We ran PBEsol on HSE06 geometries on a cadmium interstitial in diamond cubic Si in Fd-3m (charge +1, spin 1/2, about Td symmetry, nucleus: Si with 4 Si at 2.35 to 2.46 Å and 1 Cd at 2.80 Å, 2.8 Å from the atom with the most spin, mean of 6 alike) (remark: this charge is never the stable one; probably depends on the cell's size) and found that its net spin on the atom (in its Voronoi cell) is 0.013 electrons.